{"formula": "InGaZnO4", "sg": "P2/m", "case": "Ag on Ga's site, Ga and Zn ordered in rows, charge -2, atom: Zn with 5 O at 1.98 to 2.06 Å, 3.1 Å from the defect", "xc": "HSE06 ΔSCF on r2SCAN geometries", "remark": "such values missed their lab check, which had only other elements", "core-level Zn 2p binding-energy shift (relative to the perfect crystal) [eV]": -1.04}
{"formula": "gas-phase ligand exchange via proton transfer MoCl₄ + HN(CH₃)₂ → Mo(N(CH₃)₂)Cl₃ + HCl", "xc": "ωB97M-V//ωB97X-D3(BJ)", "remark": "this method missed its lab check on transition metals' reaction enthalpies", "reaction enthalpy at 298 K [kJ/mol]": 7.5, "Gibbs energy of reaction at 100 °C and 1 bar [kJ/mol]": 10.0, "Gibbs energy of reaction at 200 °C and 1 bar [kJ/mol]": 10.8, "Gibbs energy of reaction at 300 °C and 1 bar [kJ/mol]": 11.5, "Gibbs energy of reaction at 400 °C and 1 bar [kJ/mol]": 12.0}
{"formula": "an isolated pair of neutral Kr and W atoms", "case": "lowest electronic state found, positive if the W end is positive", "xc": "scalar-relativistic r2SCAN", "dipole moment (0.35 Å apart) [D]": -1.62, "dipole moment (0.4 Å apart) [D]": 0.22, "dipole moment (0.45 Å apart) [D]": 1.88, "dipole moment (0.5 Å apart) [D]": -3.27, "dipole moment (0.6 Å apart) [D]": -3.53, "dipole moment (0.7 Å apart) [D]": -2.98}
{"formula": "rutile magnesium fluoride", "case": "germanium dopant on a magnesium site (Ge_Mg), atoms exchanged with reservoirs of the pure elements", "xc": "rev-vdW-DF2 with HSE06 band edges", "remark": "not checked against measurements", "formation energy with Fermi level in mid gap [eV]": 5.61, "most stable charge with Fermi level in mid gap [e]": 0.00}
{"formula": "SiF₂* → SiF* + F* on Si-terminated C54-TiSi₂(111) (17.6 preadsorbed Si/nm²)", "case": "periodic surface cell of 1.36 square nanometres", "xc": "r2SCAN+rVV10//rev-vdW-DF2", "remark": "the same calculation in rev-vdW-DF2 missed its lab check on clean surfaces' barriers; the surface itself rearranges; the layer rearranges into a lower form than its reference; the layer has a lower arrangement that the search missed; the barrier may be far too high, as the path may not begin at the reactant's lowest pose; the search may have missed a lower arrangement of the layer", "activation barrier from the adsorbed reactant [eV]": 1.55, "reverse activation barrier from the separately adsorbed products [eV]": 1.33}
{"formula": "α-alumina", "sg": "R3̄c, No. 167", "case": "nitrogen dopant on an oxygen site neighboring a germanium dopant on an aluminum site (N_O–Ge_Al), charge state 0, C1 symmetry", "xc": "RPBE at r2SCAN's lattice", "bond length N-Ge (at the defect) [Å]": 1.787}
{"formula": "a-In–Ga–Zn–O with cation ratio In:Ga:Zn = 1:1:2", "case": "Zn atom (bonded to 4 O; 3.84 Å from the defect) at interstitial H (charge -1; as H on metal; nearest metals Zn at 1.5 Å, In at 2.0 Å, In at 3.3 Å, Zn at 3.6 Å and In at 3.7 Å)", "xc": "HSE06 on r2SCAN geometries", "remark": "such values missed their lab check; a learned potential made the glass; usually not the lowest form at this charge; includes a lasting rearrangement of the glass", "quadrupole coupling C_Q of ⁶⁷Zn [MHz]": 19.5}
{"formula": "copper", "sg": "Fm3̄m, No. 225", "case": "kink in the close-packed A ledge with a square microfacet on the (111) surface plane, from the unreconstructed (659) vicinal surface, kink spacing 8.8 Å, terrace width 8.3 Å", "xc": "r2SCAN+rVV10 on rescaled PBEsol geometries", "remark": "this method missed its lab check", "kink formation energy [meV]": 139, "mean distance between thermal kinks (estimated at 25 °C for independent kinks) [nm]": 28, "mean distance between thermal kinks (estimated at 200 °C for independent kinks) [nm]": 4.1, "mean distance between thermal kinks (estimated at 400 °C for independent kinks) [nm]": 1.6}